Relaxed structures from a DFT study of Si on Al's site at the Al core of the 30° Shockley partial in AlAs (F-43m)

They can include metastable forms and reference structures, such as a clean host or a free molecule. Learned potentials proposed many of the starting structures, and made any amorphous part.

The defect in the dipole's cell (Al287As288Si, charge +1), relaxed in r2SCAN:
576
Lattice="21.4726 -19.6914 0.9582 20.3661 19.6914 -0.876 0 0 16.0645" pbc="T T T"
As 12.512 9.415 -0.373
Al 14.851 10.216 -0.253
Al 28.769 10.234 -0.316
As 17.215 6.144 -0.204
As 24.184 6.132 -0.177
Al 26.496 6.946 -0.234
Al 19.541 6.951 -0.173
As 19.514 9.409 -0.187
As 26.464 9.402 -0.236
Al 21.836 10.222 -0.183
As 14.884 12.687 -0.227
Al 17.221 13.501 -0.153
Al 24.151 13.498 -0.178
Al 17.285 3.687 -0.138
Al 24.253 3.676 -0.12
As 21.836 12.682 -0.147
As 17.287 15.963 -0.064
As 24.17 15.957 -0.101
Al 15.238 0.415 0.039
Al 22.064 0.401 0.029
Al 19.624 16.81 -0.042
As 12.993 -0.462 0.126
Al 26.912 -2.856 0.23
Al 13.016 -2.926 0.28
As 29.357 -6.934 0.391
As 31.768 -3.58 0.416
Al 10.745 -6.311 0.464
Al 31.7 -6.104 0.494
As 10.779 -3.899 0.47
As 8.401 -7.016 0.591
Al 6.104 -2.902 0.71
Si 34.065 -2.824 0.83
As 6.151 -0.428 0.849
Al 3.914 0.445 0.956
As 41.286 -0.42 1.061
Al 38.994 0.425 1.123
As 34.193 -0.434 1.178
As 4.238 2.888 1.206
Al 6.598 3.686 1.273
As 6.653 6.147 1.375
Al 34.544 3.748 1.47
As 34.585 6.193 1.507
As 32.246 2.988 1.619
Al 8.999 6.931 1.556
Al 11.344 10.245 1.617
As 11.44 2.818 1.666
As 13.706 6.139 1.711
Al 29.953 7.005 1.652
As 29.939 9.451 1.673
As 9.598 -0.616 1.756
Al 13.763 3.678 1.785
Al 27.717 3.684 1.827
As 20.705 6.134 1.843
As 27.661 6.143 1.768
Al 23.023 6.948 1.832
Al 16.038 6.953 1.792
As 16.022 9.416 1.769
As 22.992 9.405 1.822
Al 18.353 10.225 1.82
Al 25.308 10.217 1.78
As 25.299 12.674 1.813
As 30.058 -0.434 1.919
As 18.455 2.863 1.893
As 25.416 2.86 1.893
Al 20.774 3.677 1.903
As 18.367 12.688 1.858
Al 20.692 13.508 1.872
Al 23.063 16.804 1.935
As 23.252 -0.421 2.039
Al 25.555 0.405 2.006
As 20.741 15.969 1.959
As 16.304 -0.415 2.102
Al 11.787 0.402 2.054
Al 18.606 0.409 2.055
As 18.765 -16.811 2.203
Al 21.083 -15.981 2.167
As 21.146 -13.523 2.245
As 21.082 -3.692 2.182
Al 16.438 -2.873 2.211
Al 23.398 -2.875 2.186
Al 16.528 -12.692 2.304
Al 23.469 -12.704 2.255
As 16.532 -10.238 2.33
As 23.494 -10.244 2.283
Al 18.845 -9.422 2.285
Al 25.821 -9.43 2.328
As 18.824 -6.965 2.268
As 25.816 -6.969 2.299
Al 21.14 -6.148 2.252
As 14.14 -3.708 2.308
As 28.118 -3.69 2.271
Al 30.433 -2.815 2.348
Al 32.184 0.645 2.319
Al 14.181 -6.168 2.35
Al 28.143 -6.148 2.376
Al 9.565 -3.018 2.396
As 30.493 -10.28 2.473
Al 11.894 -9.454 2.462
As 11.881 -7.006 2.495
As 32.835 -6.963 2.533
Al 7.241 -6.208 2.611
Al 35.169 -6.183 2.71
As 7.254 -3.757 2.668
Al 7.502 0.414 2.736
As 35.204 -3.687 2.773
Al 37.611 -2.865 2.885
As 2.845 -0.423 2.973
Al 0.557 0.423 3.031
As 37.822 -0.423 3.102
Al 35.52 0.354 3.218
As 7.819 2.824 3.266
As 35.661 2.837 3.43
Al 33.432 6.992 3.536
Al 10.189 3.59 3.607
As 10.181 6.075 3.593
As 12.512 9.414 3.648
Al 31.144 3.812 3.663
As 31.105 6.245 3.652
Al 12.511 6.936 3.698
Al 28.779 10.243 3.696
As 14.942 2.857 3.833
As 28.886 2.858 3.821
As 17.21 6.136 3.814
As 24.189 6.136 3.837
Al 19.537 6.949 3.845
Al 26.5 6.958 3.78
As 19.514 9.409 3.831
As 26.47 9.415 3.778
Al 14.843 10.241 3.76
Al 21.837 10.226 3.834
As 14.86 12.719 3.785
Al 24.165 13.508 3.838
As 21.945 2.859 3.92
Al 17.274 3.676 3.883
Al 24.252 3.679 3.894
As 21.846 12.688 3.869
Al 17.202 13.512 3.862
As 17.237 15.974 3.949
As 24.217 15.973 3.914
As 26.682 -0.424 4.048
Al 22.09 0.404 4.036
Al 28.979 0.384 3.972
Al 19.583 16.807 3.971
As 19.793 -0.419 4.055
Al 15.083 0.408 4.078
As 22.225 -16.809 4.17
Al 17.601 -15.998 4.225
Al 24.556 -15.981 4.18
As 17.608 -3.697 4.214
As 24.581 -3.697 4.214
Al 19.914 -2.874 4.181
Al 26.903 -2.869 4.249
As 12.746 -0.43 4.191
As 17.666 -13.534 4.297
As 24.627 -13.522 4.266
Al 19.983 -12.707 4.261
Al 26.961 -12.709 4.332
As 20.001 -10.246 4.29
As 26.995 -10.243 4.35
Al 22.322 -9.427 4.288
As 15.355 -6.977 4.341
As 22.307 -6.968 4.268
Al 17.663 -6.153 4.278
Al 24.631 -6.155 4.294
Al 12.957 -2.885 4.301
As 13.07 -10.258 4.438
Al 15.376 -9.43 4.35
As 29.342 -6.951 4.407
As 31.698 -3.597 4.405
Al 29.329 -9.43 4.458
Al 10.69 -6.151 4.488
Al 31.667 -6.09 4.505
As 10.645 -3.66 4.501
As 8.394 -6.995 4.607
Al 6.175 -2.9 4.722
Al 34.051 -2.835 4.839
As 6.437 -0.434 4.816
Al 4.098 0.413 4.942
Al 32.279 0.661 4.903
As 41.213 -0.422 5.088
Al 38.922 0.419 5.165
As 4.268 2.87 5.213
As 34.422 -0.442 5.26
Al 6.615 3.675 5.272
As 6.663 6.14 5.379
Al 34.567 3.748 5.469
As 34.596 6.195 5.523
As 32.279 2.993 5.646
Al 9.003 6.931 5.566
Al 11.342 10.261 5.63
As 11.396 2.789 5.707
As 13.694 6.121 5.732
Al 29.95 7.01 5.679
As 29.937 9.454 5.691
Al 13.739 3.654 5.811
Al 27.71 3.687 5.814
As 27.658 6.146 5.779
Al 23.024 6.947 5.846
Al 16.027 6.951 5.805
As 16.013 9.418 5.778
As 22.99 9.404 5.838
Al 18.346 10.227 5.833
Al 25.306 10.213 5.798
As 25.292 12.668 5.835
As 18.461 2.864 5.907
As 25.41 2.859 5.905
Al 20.778 3.678 5.919
As 20.707 6.135 5.859
As 18.361 12.69 5.867
Al 20.687 13.51 5.882
Al 23.06 16.809 5.933
As 30.272 -0.366 5.964
Al 18.621 0.409 6.039
Al 25.523 0.403 6.038
As 20.736 15.971 5.959
As 16.325 -0.422 6.055
As 23.228 -0.425 6.068
As 18.745 -16.814 6.221
Al 21.066 -15.982 6.185
As 21.079 -3.693 6.204
Al 16.44 -2.878 6.21
Al 23.394 -2.877 6.204
As 21.139 -13.523 6.262
Al 16.534 -12.687 6.321
Al 23.462 -12.699 6.272
As 23.491 -10.239 6.299
Al 18.846 -9.42 6.304
Al 25.82 -9.425 6.347
As 18.822 -6.963 6.29
As 25.819 -6.962 6.317
Al 14.186 -6.173 6.349
Al 21.138 -6.15 6.271
As 14.142 -3.716 6.285
As 28.119 -3.67 6.291
Al 30.439 -2.793 6.339
Al 11.656 0.388 6.273
As 16.534 -10.233 6.352
Al 11.895 -9.459 6.445
As 11.884 -7.012 6.441
Al 28.146 -6.135 6.39
As 30.495 -10.281 6.487
As 32.834 -6.949 6.541
Al 7.235 -6.22 6.639
Al 9.536 -3.014 6.634
As 7.23 -3.773 6.723
Al 35.172 -6.158 6.758
As 35.224 -3.696 6.847
Al 37.576 -2.873 6.936
As 2.87 -0.415 6.916
Al 0.574 0.422 6.997
Al 7.369 0.439 6.959
As 37.771 -0.418 7.169
As 9.54 -0.608 7.256
Al 35.476 0.441 7.305
As 7.78 2.859 7.304
As 35.666 2.895 7.467
Al 33.428 7.002 7.549
Al 10.166 3.608 7.638
As 10.173 6.087 7.612
Al 31.117 3.76 7.659
As 31.113 6.209 7.661
Al 12.506 6.942 7.713
As 12.511 9.419 7.661
Al 28.77 10.232 7.714
As 14.965 2.86 7.846
As 28.851 2.886 7.828
As 17.213 6.15 7.828
Al 26.497 6.945 7.798
As 19.509 9.414 7.846
As 26.465 9.401 7.795
Al 14.846 10.233 7.781
Al 21.832 10.225 7.85
As 14.872 12.699 7.808
Al 29.021 0.439 7.916
As 21.944 2.856 7.939
Al 17.284 3.692 7.895
Al 24.254 3.675 7.912
As 24.185 6.132 7.855
Al 19.539 6.955 7.859
As 21.83 12.685 7.886
Al 17.207 13.512 7.88
Al 24.146 13.498 7.854
As 24.163 15.958 7.931
As 26.724 -0.412 8.034
As 17.269 15.972 7.967
Al 19.605 16.809 7.989
As 19.758 -0.416 8.08
Al 15.238 0.416 8.071
Al 22.066 0.4 8.062
As 22.229 -16.81 8.175
Al 24.562 -15.984 8.183
As 17.592 -3.69 8.233
As 24.583 -3.692 8.231
Al 19.903 -2.871 8.199
As 12.994 -0.462 8.159
Al 17.61 -15.983 8.251
As 17.673 -13.522 8.316
As 24.63 -13.524 8.273
Al 19.987 -12.701 8.28
Al 26.965 -12.72 8.341
As 20.006 -10.242 8.307
Al 22.325 -9.424 8.306
As 22.312 -6.965 8.285
Al 17.653 -6.148 8.296
Al 24.634 -6.15 8.309
Al 13.016 -2.926 8.313
Al 26.902 -2.86 8.261
As 26.995 -10.251 8.363
Al 15.365 -9.424 8.367
As 15.34 -6.967 8.361
As 29.339 -6.954 8.421
As 31.691 -3.6 8.411
As 13.051 -10.235 8.454
Al 29.327 -9.432 8.471
Al 10.745 -6.312 8.496
Al 31.664 -6.085 8.514
As 10.779 -3.9 8.502
As 8.402 -7.017 8.623
Al 6.099 -2.902 8.742
Al 34.042 -2.816 8.861
As 6.15 -0.429 8.881
Al 3.912 0.444 8.987
As 41.282 -0.421 9.093
As 34.21 -0.373 9.247
Al 38.987 0.416 9.155
As 4.237 2.887 9.238
Al 6.597 3.686 9.305
As 6.654 6.147 9.407
Al 34.545 3.755 9.502
As 34.588 6.201 9.54
Al 8.999 6.933 9.589
Al 11.343 10.263 9.645
As 11.44 2.819 9.698
As 32.238 3.024 9.658
As 13.706 6.141 9.743
Al 29.955 7.008 9.683
As 29.94 9.452 9.704
As 9.597 -0.616 9.788
Al 13.763 3.68 9.818
As 27.663 6.144 9.799
Al 16.036 6.961 9.825
As 16.016 9.425 9.805
Al 25.307 10.217 9.812
As 25.298 12.674 9.844
As 18.456 2.864 9.923
As 25.419 2.859 9.925
Al 20.774 3.678 9.935
Al 27.72 3.685 9.857
As 20.705 6.135 9.874
Al 23.024 6.948 9.863
As 22.991 9.406 9.852
Al 18.348 10.232 9.854
As 18.359 12.694 9.891
Al 20.685 13.51 9.906
As 30.079 -0.425 9.951
Al 25.559 0.404 10.038
As 20.73 15.971 9.993
Al 23.055 16.804 9.968
As 16.304 -0.415 10.134
As 23.255 -0.421 10.073
Al 11.787 0.403 10.086
Al 18.607 0.41 10.087
As 18.762 -16.814 10.235
Al 21.078 -15.983 10.199
As 21.084 -3.69 10.216
Al 16.439 -2.872 10.243
Al 23.4 -2.874 10.221
As 21.145 -13.524 10.277
Al 16.529 -12.686 10.337
Al 23.468 -12.706 10.287
As 23.492 -10.245 10.316
Al 18.847 -9.419 10.318
As 18.825 -6.962 10.301
As 25.811 -6.97 10.333
Al 21.141 -6.147 10.285
As 14.141 -3.708 10.34
As 28.097 -3.69 10.31
Al 30.411 -2.824 10.336
Al 32.211 0.675 10.323
As 16.533 -10.233 10.363
Al 25.818 -9.431 10.36
Al 14.182 -6.167 10.382
Al 28.137 -6.148 10.403
Al 9.564 -3.018 10.428
As 30.494 -10.278 10.504
Al 11.896 -9.455 10.494
As 11.882 -7.006 10.527
As 32.837 -6.946 10.551
Al 7.241 -6.209 10.643
As 7.253 -3.758 10.698
Al 35.177 -6.156 10.764
Al 7.502 0.414 10.768
As 35.238 -3.695 10.863
Al 37.592 -2.878 10.941
As 2.844 -0.423 11.005
As 37.822 -0.427 11.138
Al 0.556 0.423 11.061
Al 35.525 0.383 11.226
As 7.819 2.825 11.298
As 35.668 2.86 11.469
Al 10.189 3.591 11.64
As 10.181 6.076 11.626
Al 33.434 6.995 11.57
Al 31.141 3.831 11.697
As 31.103 6.261 11.689
Al 12.511 6.939 11.729
As 12.512 9.419 11.676
Al 28.78 10.242 11.729
As 17.21 6.136 11.844
Al 26.502 6.959 11.811
As 26.471 9.415 11.81
Al 14.843 10.243 11.804
As 14.86 12.722 11.837
As 14.943 2.857 11.864
As 28.888 2.864 11.854
Al 17.275 3.676 11.914
Al 24.253 3.679 11.925
As 24.191 6.137 11.868
Al 19.538 6.949 11.876
As 19.515 9.41 11.861
Al 21.837 10.226 11.865
As 21.846 12.688 11.899
Al 17.201 13.513 11.903
Al 24.165 13.508 11.869
As 24.217 15.973 11.943
Al 28.988 0.39 11.992
As 21.946 2.859 11.952
As 17.239 15.974 12.001
Al 19.583 16.808 12.014
As 19.794 -0.418 12.087
As 26.689 -0.419 12.082
Al 15.083 0.408 12.109
Al 22.091 0.405 12.068
As 22.224 -16.809 12.201
Al 24.555 -15.98 12.212
As 17.609 -3.696 12.247
Al 19.915 -2.873 12.215
As 12.746 -0.43 12.223
Al 17.604 -15.988 12.256
As 17.671 -13.526 12.329
As 24.628 -13.521 12.299
Al 19.986 -12.702 12.293
As 20.004 -10.242 12.323
Al 22.324 -9.424 12.321
As 22.31 -6.965 12.302
Al 17.664 -6.152 12.311
Al 24.634 -6.152 12.328
As 24.585 -3.694 12.254
Al 12.957 -2.885 12.333
Al 26.907 -2.863 12.289
Al 26.961 -12.708 12.364
As 26.996 -10.241 12.381
Al 15.377 -9.428 12.383
As 15.356 -6.975 12.374
As 29.344 -6.947 12.435
As 31.704 -3.59 12.414
As 13.072 -10.255 12.472
Al 29.33 -9.426 12.487
Al 10.69 -6.151 12.519
Al 31.669 -6.082 12.521
As 10.645 -3.66 12.532
As 8.395 -6.996 12.638
Al 6.175 -2.9 12.752
As 6.438 -0.434 12.848
Al 34.057 -2.826 12.857
Al 32.281 0.686 12.91
Al 4.099 0.414 12.974
As 41.219 -0.421 13.123
Al 38.93 0.423 13.181
As 4.269 2.871 13.245
As 34.421 -0.433 13.268
Al 6.616 3.677 13.304
As 6.664 6.142 13.411
Al 34.57 3.753 13.504
As 34.598 6.2 13.56
Al 9.004 6.934 13.598
As 11.396 2.789 13.739
As 32.28 3.009 13.677
Al 29.949 7.014 13.716
As 29.937 9.457 13.727
Al 11.345 10.257 13.661
Al 13.739 3.653 13.843
Al 27.71 3.69 13.846
As 13.694 6.12 13.762
As 27.657 6.148 13.813
Al 16.03 6.943 13.838
As 16.019 9.409 13.812
Al 25.307 10.213 13.829
As 18.461 2.863 13.938
As 25.41 2.861 13.938
Al 20.778 3.677 13.95
As 20.708 6.134 13.889
Al 23.025 6.946 13.877
As 22.991 9.403 13.869
Al 18.351 10.221 13.867
As 18.369 12.684 13.899
As 25.294 12.668 13.866
Al 20.694 13.508 13.916
As 30.284 -0.34 13.995
As 20.746 15.97 13.993
Al 23.068 16.81 13.966
As 16.325 -0.422 14.087
As 23.23 -0.423 14.1
Al 18.621 0.409 14.07
Al 25.524 0.406 14.067
Al 21.068 -15.98 14.217
As 21.08 -3.692 14.238
Al 16.439 -2.878 14.242
Al 23.395 -2.875 14.239
As 18.747 -16.811 14.252
As 21.142 -13.521 14.294
Al 23.465 -12.695 14.305
As 23.496 -10.235 14.332
Al 18.848 -9.419 14.337
As 18.823 -6.962 14.323
Al 21.139 -6.148 14.304
As 14.141 -3.716 14.318
As 28.151 -3.66 14.336
Al 30.47 -2.757 14.336
Al 11.657 0.388 14.305
Al 16.536 -12.685 14.352
As 16.535 -10.231 14.385
Al 25.825 -9.419 14.379
As 25.829 -6.955 14.35
Al 14.186 -6.173 14.382
Al 28.159 -6.127 14.42
As 30.497 -10.277 14.517
Al 11.895 -9.457 14.478
As 11.883 -7.011 14.474
As 32.833 -6.947 14.566
Al 7.236 -6.22 14.671
Al 9.537 -3.014 14.665
Al 35.164 -6.17 14.813
As 7.231 -3.773 14.753
As 35.206 -3.662 14.938
As 2.874 -0.415 14.949
Al 37.602 -2.855 14.99
Al 0.579 0.425 15.029
Al 7.369 0.439 14.991
As 37.787 -0.408 15.199
As 9.54 -0.608 15.288
Al 35.487 0.42 15.294
As 7.781 2.859 15.336
As 35.66 2.875 15.505
As 10.173 6.087 15.644
Al 33.426 7.002 15.582
Al 10.166 3.607 15.67
Al 31.12 3.755 15.692
As 31.113 6.205 15.698
Al 12.507 6.937 15.745
Al 29.015 0.443 15.941
As 14.965 2.859 15.877
As 28.85 2.889 15.862
As 21.943 2.856 15.971
As 19.757 -0.416 16.112
As 26.722 -0.41 16.066
As 22.232 -16.807 16.207
Al 24.565 -15.98 16.215
Al 19.901 -2.871 16.231
Al 17.607 -15.991 16.282
As 17.67 -13.529 16.348
As 24.634 -13.52 16.305
Al 19.986 -12.704 16.312
As 20.006 -10.244 16.34
Al 22.326 -9.424 16.338
As 22.315 -6.964 16.317
Al 17.652 -6.149 16.329
Al 24.638 -6.148 16.342
As 17.591 -3.69 16.265
As 24.591 -3.689 16.263
Al 26.97 -12.714 16.373
As 27.004 -10.242 16.396
Al 15.365 -9.425 16.4
As 15.339 -6.968 16.394
As 13.05 -10.235 16.488
Al 29.338 -9.422 16.503
